r2SCAN+rVV10 with HSE06 band edges run on SrBi2O4(100)/RbNdS2(10-14) (remark: 4f levels left out) finished: hole barrier from the film into the substrate = -0.376 eV, electron barrier from the substrate into the film = 0.0823 eV
r2SCAN+rVV10 with HSE06 band edges run on I-4 ZnIn2Se4(100) on P41212 SiO2(001) finished: hole barrier from the film into the substrate = 2.38 eV, electron barrier from the substrate into the film = -3.36 eV
r2SCAN+rVV10 with HSE06 band edges run on KMgH3(100)/BaSnO3(100) finished: hole barrier from the film into the substrate = 0.461 eV, electron barrier from the substrate into the film = 1.49 eV
r2SCAN+rVV10 with HSE06 band edges run on Fm-3m SrSe(100) on P63cm YInO3(10-10) finished: hole barrier from the film into the substrate = 1.68 eV, electron barrier from the substrate into the film = 1.05 eV